DFT results

DFT-PBEsol run on MgZrTa2O8 in P2 (remark: doubtful) finished: average electron effective mass = 1.29 m_e
RPBE run on Li6NbAsO8 in P2, No. 3, +2% uniaxial deformation along [010] finished: average electron effective mass = 1.49 m_e
DFT (LDA) run on SnCd4S4Se in I-4m2, No. 119 finished: average electron effective mass = 0.17 m_e
DFT-PBE run on ScBN2 in Cm, No. 8, (001) plane strained biaxially by +2% finished: average electron effective mass = 0.91 m_e
PW91 run on B2NP in P-4m2 finished: average electron effective mass = 0.31 m_e
DFT-PBEsol run on Na2SrSnO4 in P-6m2 finished: average electron effective mass = 0.44 m_e
DFT-PBE run on Sr2ZrHfO6 in Amm2, No. 38 finished: average electron effective mass = 0.59 m_e
rSCAN run on CaZn3O4 in Amm2 finished: average electron effective mass = 0.26 m_e
DFT-PBEsol run on hexagonal germanium dioxide, -0.75% uniaxial deformation along [1-100] finished: average electron effective mass = 0.40 m_e
GLLB-SC run on PZT 50/50 (Pb2ZrTiO6) in P4mm, No. 99, (100) plane strained biaxially by -2% (remark: doubtful) finished: average electron effective mass = 0.46 m_e
DFT-PBE run on Sc2Y3GaN6 in P4mm, No. 99 (remark: doubtful: the gap is so narrow that the bands may be inverted) finished: average electron effective mass = 0.21 m_e
AM05 run on Cd4GeSiO8 in P3m1, No. 156 finished: average electron effective mass = 0.25 m_e
PBEsol+D3(BJ) run on Al2NCl, sheet finished: average electron effective mass = 0.68 m_e
GLLB-SC run on Sn2SSe3 in P-3m1, +0.5% biaxial strain in the (0001) plane finished: average electron effective mass = 0.39 m_e
r²SCAN+rVV10 run on MgZnSSe in P3m1, No. 156, at the lattice parameters of CdZnSSe finished: average electron effective mass = 0.20 m_e
DFT-PBE run on CuAgBrI in R3m, No. 160 finished: average electron effective mass = 0.16 m_e
revPBE run on Ag2ScAlO4 in P-3m1, No. 164 finished: average electron effective mass = 0.45 m_e
DFT (r2SCAN) run on Y2Ga3AlN6 in Cm finished: average electron effective mass = 0.30 m_e
GLLB-SC run on BaPbZr2O6 in Amm2, No. 38 finished: average electron effective mass = 0.86 m_e
DFT (r2SCAN) run on K4ZnP2 in R-3m, No. 166, sheared by +3% between the [0001] and [1-100] axes finished: average electron effective mass = 0.30 m_e
DFT (LDA) run on AgScO2 in P3m1 finished: average electron effective mass = 0.42 m_e
DFT-PBE run on GaSc3AlN5 in R3m, No. 160 finished: average electron effective mass = 0.40 m_e
DFT (LDA) run on ScInO3 in R3c, No. 161 finished: average electron effective mass = 0.40 m_e
PBE+D3(BJ) run on MgCdZn2Te4 in Cm, No. 8, (001) plane strained biaxially by +2.25% finished: average electron effective mass = 0.10 m_e
DFT (r2SCAN) run on Sc5BN6 in P3m1, No. 156 finished: average electron effective mass = 0.35 m_e
GLLB-SC run on ZrSi2O6 in C2, No. 5, +1% uniaxial deformation along [100] finished: average electron effective mass = 0.65 m_e
DFT-PBE run on rutile SnO2 in P42/mnm, at 12 GPa finished: average electron effective mass = 0.16 m_e [lab value: SnO2 (P42/mnm) at ambient pressure: electron mass 0.3 m_e (density-of-states)]
rev-vdW-DF2 run on Ge4SSe3 in Pm, No. 6 (remark: doubtful: the k-points may have missed a band edge, or a crossing of bands) finished: average electron effective mass = 0.23 m_e
r²SCAN+D3(BJ) run on HfSnSSe3 in P3m1, No. 156, (0001) plane strained biaxially by +2% finished: average electron effective mass = 0.44 m_e
DFT (r2SCAN) run on lanthanum disilicate (La2Si2O7) in P2_1/m, No. 11, (001) plane strained biaxially by +1.5% (remark: doubtful: two programs disagree under PBEsol) finished: average electron effective mass = 0.93 m_e
TPSS run on BaSrZrTiO6 in Pmm2 finished: average electron effective mass = 0.65 m_e
GLLB-SC run on Mo2STe3 in P3m1, No. 156 finished: average electron effective mass = 0.77 m_e